First-principles data

Calculations on a sheet of MnSbTe (P3m1) (1 layer) with LDA (remark: doubtful) yield a WF of 4.9 eV. Calculations on Sr₂MgRhO₆ (100) (I4/m, tetragonal) (11.0-Å-thick slab) with r2SCAN (remark: not the ground state) yield a magnetization M of 0.2 μ_B/atom. Calculations on Ti₂VSi₂Ge (010) (Cmmm, orthorhombic) (4.3-Å-thick slab) with HSE06 (remark: doubtful: it includes the strain energy of another functional's geometry) yield a surface energy per unit area of 1.1 J/m^2. Calculations on a neutral C monovacancy in YbNiC₂ (Amm2, orthorhombic) (supercell size: 32 atoms) with r2SCAN (remark: 4f moments left out) yield a N(E) within ~0.4 eV of E_F of 0.158 states/eV per atom, a total spin moment per cell of 0.001 μB and a largest on-site spin moment of 0.000 μB.